Simulation summary

We ran transition-state theory with Eckart tunneling on PBE0-D3(BJ)//ωB97X-D3(BJ) on the gas-phase ligand exchange Ni(dmap)2 + SiH(CH3)3 → NiH(dmap) + Si(CH3)3(OCH(CH2N(CH3)2)(CH3)) (dmap: 1-dimethylamino-2-propoxide) (remark: not checked against measurements; needs a change of spin, so may be far slower; another path, which needs no crossing of spins, may set the rate) and found that its log10 k$_{HPL}$ (triplet pathway, T = 100 °C, k in cm³/molecule/s) is -20.3, its log10 k$_{HPL}$ (triplet pathway, T = 200 °C, k in cm³/molecule/s) is -19.1, its log10 k$_{HPL}$ (triplet pathway, T = 300 °C, k in cm³/molecule/s) is -18.4 and its log10 k$_{HPL}$ (triplet pathway, T = 400 °C, k in cm³/molecule/s) is -17.8.

We ran transition-state theory with Eckart tunneling on PW6B95-D3(BJ)//ωB97X-D3(BJ) on the reaction of WO(CH$_3$O)$_3$Cl with CH$_3$OH to form WO(CH$_3$O)$_4$ and HCl in the gas phase (remark: the same calculation in ωB97M-V missed its lab check on rates) and found that its log10 k at 100 °C (high-pressure limit, k in cm³ molecule⁻¹ s⁻¹) is -15.9, its log10 k at 200 °C (high-pressure limit, k in cm³ molecule⁻¹ s⁻¹) is -15.8, its log10 k at 300 °C (high-pressure limit, k in cm³ molecule⁻¹ s⁻¹) is -15.6 and its log10 k at 400 °C (high-pressure limit, k in cm³ molecule⁻¹ s⁻¹) is -15.5.

When the gas-phase reaction MoH2Cp2 + Si(OCH3)(OSiH3)3 → MoH2(CH3O)Cp + Si(OSiH3)3(cyclo[CHCHCHCHCH]) (second reactant: a molecular model of a methoxy group; surface modeled: silica) is calculated with transition-state theory with Eckart tunneling on PBE0-D3(BJ)//ωB97X-D3(BJ) (remark: not checked against measurements), the log10 k at 100 °C (high-pressure limit, k in cm³ molecule⁻¹ s⁻¹) is -47.0, the log10 k at 200 °C (high-pressure limit, k in cm³ molecule⁻¹ s⁻¹) is -40.8, the log10 k at 300 °C (high-pressure limit, k in cm³ molecule⁻¹ s⁻¹) is -36.7 and the log10 k at 400 °C (high-pressure limit, k in cm³ molecule⁻¹ s⁻¹) is -33.8.

When the ligand-exchange pathway from WBr5 + SiH2I2 to WBr4I + SiH2BrI in the gas phase is calculated with transition-state theory with Eckart tunneling on PW6B95-D3(BJ)//ωB97X-D3(BJ) (remark: not checked against measurements; strong spin-orbit coupling is left out), the log10 k at 100 °C (high-pressure limit, k in cm³ molecule⁻¹ s⁻¹) is -22.2, the log10 k at 200 °C (high-pressure limit, k in cm³ molecule⁻¹ s⁻¹) is -21.0, the log10 k at 300 °C (high-pressure limit, k in cm³ molecule⁻¹ s⁻¹) is -20.2 and the log10 k at 400 °C (high-pressure limit, k in cm³ molecule⁻¹ s⁻¹) is -19.6.

We ran transition-state theory with Eckart tunneling on r2SCAN-D4//ωB97X-D3(BJ) on the gas-phase abstraction NbH3Cp2 + CH3 → NbH2Cp2 + CH4 (remark: not checked against measurements) and found that its log10 k at 100 °C (high-pressure limit, k in cm³ molecule⁻¹ s⁻¹) is -12.9, its log10 k at 200 °C (high-pressure limit, k in cm³ molecule⁻¹ s⁻¹) is -12.8, its log10 k at 300 °C (high-pressure limit, k in cm³ molecule⁻¹ s⁻¹) is -12.7 and its log10 k at 400 °C (high-pressure limit, k in cm³ molecule⁻¹ s⁻¹) is -12.7.

When the bimolecular gas-phase exchange MoF$_6$ + Ga(CH$_3$)$_3$ → Mo(CH$_3$)F$_5$ + Ga(CH$_3$)$_2$F is calculated with transition-state theory with Eckart tunneling on ωB97M-V//ωB97X-D3(BJ) (ωB97X-V for some structures) (remark: not checked against measurements), the log10 k at 100 °C (high-pressure limit, k in cm³ molecule⁻¹ s⁻¹) is -20.3, the log10 k at 200 °C (high-pressure limit, k in cm³ molecule⁻¹ s⁻¹) is -19.1, the log10 k at 300 °C (high-pressure limit, k in cm³ molecule⁻¹ s⁻¹) is -18.4 and the log10 k at 400 °C (high-pressure limit, k in cm³ molecule⁻¹ s⁻¹) is -17.8.

When the gas-phase protolysis Al(CH3CH(CH3)O)(CH3)2 + CH3C(O)OH → Al(CH3CH(CH3)O)(CH3C(O)O)(CH3) + CH4 is calculated with transition-state theory with Eckart tunneling on ωB97M-V//ωB97X-D3(BJ) (remark: this method missed its lab check on rates; overstated, as the saddle lies below the reactants), the log10 k at 100 °C (high-pressure limit, k in cm³ molecule⁻¹ s⁻¹) is -9.5, the log10 k at 200 °C (high-pressure limit, k in cm³ molecule⁻¹ s⁻¹) is -9.5, the log10 k at 300 °C (high-pressure limit, k in cm³ molecule⁻¹ s⁻¹) is -10.1 and the log10 k at 400 °C (high-pressure limit, k in cm³ molecule⁻¹ s⁻¹) is -10.9.

When the gas-phase abstraction Rh(MeCp)(chd) + Cl → Rh(cyclo[C(CH2)CHCHCHCH])(chd) + HCl (chd: 1,3-cyclohexadiene) is calculated with transition-state theory with Eckart tunneling on ωB97M-V//ωB97X-D3(BJ) (remark: not checked against measurements; in ωB97M-V at 300 °C it's limited by collisions, so only an upper bound; a lower saddle may exist; overstated, as the saddle lies below the reactants; the pair may be trapped as a complex), the log10 k at 100 °C (high-pressure limit, k in cm³ molecule⁻¹ s⁻¹) is -9.4, the log10 k at 200 °C (high-pressure limit, k in cm³ molecule⁻¹ s⁻¹) is -9.4, the log10 k at 300 °C (high-pressure limit, k in cm³ molecule⁻¹ s⁻¹) is -9.5 and the log10 k at 400 °C (high-pressure limit, k in cm³ molecule⁻¹ s⁻¹) is -9.8.